DFT results

DFT (PBEsol) run on MgScGaSnN4 [Pm] finished: average Sc-site bond length (4 nearest neighbors) = 2.091 angstrom